Calculated properties

Compound, Space group, System, Theory, Remark, Energy of formation [eV/atom]
In₂AlGaSb₄, Pm, -, PBEsol, -, -0.07
orthorhombic GeS, Pnma, "sheet, 1 layer", rev-vdW-DF2, -, -0.27
Zn3CdSe2S2, Pm, -, revPBE+D3, doubtful: it includes the strain energy of another functional's geometry, -0.70
ordered Cs₂Sb₁.₅As₁.₅, Cm, -, LDA, doubtful: it includes the strain energy of another functional's geometry, -0.36
RuCo2NiSi8, Pmmm, -, PET-OMat-S (machine-learned potential), -, -0.39
Ge₂ZrTiO₈, I4̄, -, SevenNet-0+D3(BJ) (machine-learned potential), -, -2.46
LiCo₂, P6₃/mmc, -, r2SCAN, doubtful: it includes the strain energy of another functional's geometry, 0.18
TaNbS2Se2, C2/m, "sheet, 1 layer", PBE+D3(BJ), -, -0.86